gas-phase dissociation Hf(CF3)(OMe)3 → Hf(OMe)3 + CF3
functional: r2SCAN-D4//ωB97X-D3(BJ)
remark: not checked against measurements
ΔE_diss(0 K): 3.28 eV

beta1-NiZn, r2SCAN lattice parameters and atomic positions
functional: LAK
⟨v_F⟩: 8.33 ×10⁵ m/s

amorphous TiO2 with 4.1 OH per nm², reaction O-H* + MoCl5 → O-MoCl4* + HCl at a full inhibitor layer of butylphosphonic acid (bound by BuPO3H2 + OH* → PC4H10O3* + H2O; 3.4 per nm²), less one molecule per cell,, 1.46 nm² cell
functional: r2SCAN+rVV10
remark: not checked against measurements; one patch of a glass that a learned potential made; the reference layer relaxed to a lower form
reaction energy to the fully separated products, referenced to the separated reactants: 1.07 eV

gas-phase dissociation Te(OMe) → Te + OCH3
functional: B2GP-PLYP-D3(BJ)//ωB97X-D3(BJ)
remark: not checked against measurements
ΔE_diss(0 K): 2.12 eV

Ru growth on Ru(0001) by thermal ALD, half-cycle A: RuCl₄, half-cycle B: HCHO, doses: 10 Pa for 2 s then 100 Pa for 10 s, with 5 s purges
functional: a mean-field microkinetic model on RPBE//rev-vdW-DF2 (worse than guessing on published processes)
remark: this model missed its lab check; self-limited growth, with solid C favoured
net number of Ru atoms deposited per unit area per cycle at 400 °C: 0.86 atoms/nm²

polar Pca2₁ phase of ZrO₂ with 3.12 cat.% Ba and compensating vacancies on 1.56% of O sites, ε_xx = ε_yy = +3% referred to the polar phase's (001) plane, this phase's own lowest-energy orientation, one SQS realization, Zr₃₁BaO₆₃
functional: r2SCAN+rVV10
remark: not checked against measurements
min(a_pc, b_pc, c_pc): 4.980 Å
middle pseudocubic lattice parameter: 5.214 Å
longest pseudocubic lattice parameter: 5.450 Å

polar Pca2₁ phase of HfO₂ with 12.5 cat.% Sc and compensating vacancies on 3.12% of O sites, zero pressure, one Hf₂₈Sc₄O₆₂ SQS
functional: r2SCAN+rVV10
Born effective charge Z* of Sc (average): 3.92 e
Born effective charge Z* of Hf (average): 5.15 e
Born effective charge Z* of O (average): -2.58 e

InGaZnO₄ (amorphous, quench rate = 3 K/ps), In atom (neighbours O at 2.05, 2.11, 2.17, 2.18 and 2.25 Å; nearest metal Zn at 3.09 Å; 4.02 Å from the defect) at interstitial H (charge 0; as H on metal; nearest metals In at 2.0 Å, Ga at 2.1 Å, Ga at 2.7 Å, Ga at 2.7 Å and In at 2.8 Å)
functional: HSE06 on r2SCAN geometries
remark: a learned potential made the glass; the structure isn't a minimum in HSE06; this form is never the stable one in HSE06
s-channel spin population in the atom's projector augmented-wave sphere: -0.001 electrons
p-electron spin moment of the atom within its PAW sphere: 0.000 electrons
spin-up minus spin-down d occupation in the atom's PAW sphere: 0.000 electrons

Al(CH3)2ClI adsorbed on Al-terminated Al3Ti(110)
functional: rev-vdW-DF2
nearest-neighbour Cl_ads–Al_surf distance: 2.43 Å
nearest-neighbour I_ads–Al_surf distance: 2.81 Å
Al-C bond length of the adsorbed species: 1.96 Å
Al-Cl bond length of the adsorbed species: 2.32 Å
Al-I bond length of the adsorbed species: 2.73 Å

bare Mo(110), reaction Ru(tmm)(CO)3 → Ru(tmm)(CO)3* (between the inhibitors; Ru(tmm)(CO)3 = tricarbonyl(trimethylenemethane)ruthenium) at a full inhibitor layer of bis(dimethylamino)dimethylsilane (bound by SiMe2(NMe2)2 → SiC6H17N2* + ½ H2; 2.0 per nm²), 1.54 nm² cell
functional: rev-vdW-DF2//r2SCAN+rVV10
remark: not checked against measurements; the inhibitors move aside, over an unknown barrier; the top may be a constrained point on the way into the layer
apparent activation energy relative to the separated reactants: -0.03 eV
barrier height measured from the adsorbed state: 0.35 eV

wurtzite gallium nitride (space group #186), native N interstitial, charge +2, spin 1/2, about C1 symmetry, nucleus: N with 4 Ga at 1.88 to 1.96 Å, 3.69 Å from the atom with the most spin
functional: HSE06 hybrid DFT
atomic p spin population ρ_p (PAW sphere): 0.017 electrons

a-SiO₂ with an OH site density of 4.1 sites/nm², pyrrole adsorbed, in-plane cell area 1.45 nm²
functional: rev-vdW-DF2//r2SCAN+rVV10
remark: not checked against measurements; one patch of a glass that a learned potential made; the reference surface relaxed to a lower form; the slab has a lower form
energy change on adsorption of the intact molecule (negative if bound): -0.86 eV

amorphous multicomponent oxide with In, Ga and Zn cations in a mole ratio of 1:3:2, O atom (bonded to 1 In, 1 Ga and 2 Zn at 1.90 to 2.16 Å), pristine, quenched model 5
functional: r2SCAN meta-GGA
remark: such values missed their lab check; a learned potential made the glass
electric quadrupole coupling constant C_Q of the O-17 nucleus: 3.01 MHz
quadrupolar asymmetry: 0.19

adlayer of MoCp on Mo/N-terminated β-Mo2N(001), slab cell with a surface area of 1.08 nm²
functional: rev-vdW-DF2
remark: lies above a mixture of thinner and denser layers in rev-vdW-DF2
Φ at 1.9 adsorbates per nm²: 3.69 eV
average net Bader charge on each adsorbate at 1.9 nm^-2: 0.06 e

parallel bilayer of ZrS2 on H-MoTe2 sliding from AbA BcA to AbA CaB stacking, bottom-up stacking notation, uppercase anions, strained into a commensurate 1×1 cell
functional: rev-vdW-DF2
remark: not checked against measurements; rough, as the gap is nearly or fully closed
change in electrostatic potential difference across the slab (vacuum above minus vacuum below): 22.2 mV
switchable P_2D (half the absolute change in vertical dipole per area): 0.098 pC/m

cubic CoAl (cobalt aluminide) (space group #221), isolated 0.42 nm thick (100) slab, 3-atomic-layer slab, Al termination on both surfaces, 300 K, current ∥ [010]
functional: r2SCAN on rescaled PBEsol geometries
remark: not checked against measurements
ballistic conductance normalised to width: 5.35 G₀/nm
area-normalized ballistic conductance: 0.979 ×10¹⁵ S/m²
ballistic conductance per unit area normalised by its bulk value: 2.35
relative conductivity σ/σ_bulk (constant-τ approximation, same τ for both): 3.72
majority-spin fraction of the ballistic conductance: 85 %

PH₃* on Al/Rh-terminated RhAl(110)
functional: rev-vdW-DF2
change in zero-point energy upon adsorption: 0.1 eV
sum of net atomic Bader charges over the adsorbate: 0.17 e
adsorption-induced work function change at a coverage of one adsorbate per 1.01 nm²: -0.58 eV
highest harmonic wavenumber of the adsorbate: 2329 1/cm

a Ge dangling bond (backed by two Si and one Ge) near the interface of SiO2 on relaxed Si0.75Ge0.25(001), 0.9 Å into the Si0.75Ge0.25 from interface 1, total charge 0, reaction: Ge• + H2 → Ge-H + H
functional: LC-ωPBE
remark: one path at one site in one model; the released atom ends up bonded, not free; an end point may not be fully relaxed; the same calculation in HSE06 missed its lab check
initial-state energy relative to the isolated neutral dangling bond and gas-phase H₂: 0.07 eV
apparent activation energy relative to the separated neutral dangling bond and gas-phase H₂: 1.46 eV
E_FS relative to neutral DB + H₂(g): 0.90 eV
reaction energy from isolated reactants to isolated products: 1.12 eV

reaction Cu(hfac)2* → Cu(hfac)* + hfac* on Al-terminated θ-CuAl2(001) precovered with 3.8 C2H5 per nm², 1.83 nm² cell, hfac: hexafluoroacetylacetonate
functional: r2SCAN+rVV10//rev-vdW-DF2
remark: the same calculation in rev-vdW-DF2 missed its lab check on clean surfaces' barriers; the surface itself rearranges; further bonds break past the saddle
intrinsic activation energy of the surface step, from the adsorbed reactant: 0.38 eV
apparent activation energy relative to the gas-phase reactant: -4.63 eV
ΔΔE_TS (covered − clean, each vs. gas phase): 1.33 eV

pair of neutral Cs and Lu atoms in vacuum, lowest-lying state found, measured from the free-atom dissociation limit
functional: scalar-relativistic ωB97M-V
remark: not checked against measurements
energy relative to the separated atoms at R = 2.6 Å: 1.136 eV
energy relative to the separated atoms at R = 2.8 Å: 0.513 eV
energy relative to the separated atoms at R = 3 Å: 0.188 eV
energy relative to the separated atoms at R = 3.25 Å: 0.017 eV

pair of neutral Al and As atoms in vacuum, collision: head-on, energy: CM frame, electronic state: lowest found
functional: scalar-relativistic r2SCAN
remark: not checked against measurements
distance of closest approach at 1000 eV: 0.4742 Å
distance of closest approach at 3000 eV: 0.314 Å

antiparallel bilayer of CdI2-type CaCl2 on InSe sliding from AbbA BaC to AbbA CbA stacking, bottom-up stacking notation, uppercase anions, strained into a commensurate 1×1 cell
functional: optB86b-vdW
remark: not checked against measurements
a-axis lattice constant: 4.036 Å
change in electrostatic potential difference across the slab (vacuum above minus vacuum below): 79.1 mV
switchable P_2D (half the absolute change in vertical dipole per area): 0.350 pC/m

substitutional S on the Al site at the Σ3 (111)[11̄0] symmetric tilt grain boundary of CsCl-type IrAl, one segregated atom for every 0.62 nm² of boundary
functional: DFT (PBEsol)
remark: not checked against measurements
energy change on moving the solute from a substitutional site in bulk IrAl to the most stable segregation site: -1.71 eV

clean TiN(100) surface, N atom (bonded to H, C and N; donating an H bond to N) of intact adsorbed 1,2,4-triazole, areal coverage of 0.86 per square nanometer
functional: PBEsol ΔSCF on r2SCAN+rVV10 geometries
remark: its lab check passed, but had no case like this
N 1s core-level binding energy relative to E_F (calibrated against one experimental peak): 401.77 eV
binding energy offset of the nitrogen 1s photoemission peak from the substrate's own peak: 4.33 eV